First-principles data

strontium indate [Fd-3m] / HSE06+BSE / refractive index at 589 nm including excitonic effects 2.089